VMnNi2 in P4/mmm was studied in r2SCAN meta-GGA, where its normalized volume derivative of the magnetic moment, (V/M)(dM/dV) equals 1.30 and its bulk modulus (K) equals 167 GPa.
VCr3 in Immm was studied in r2SCAN meta-GGA, where its normalized volume derivative of the magnetic moment, (V/M)(dM/dV) equals 2.24 and its bulk modulus (K) equals 113 GPa.
Ru2CoO6 in Cmmm, orthorhombic was studied in r2SCAN+U, where its normalized volume derivative of the magnetic moment, (V/M)(dM/dV) equals 1.29 and its bulk modulus (K) equals 216 GPa.
Within r2SCAN meta-GGA, Al2Co3Sc in P-3m1, trigonal is found to have a normalized volume derivative of the magnetic moment, (V/M)(dM/dV) of 9.45 and a bulk modulus (K) of 124 GPa.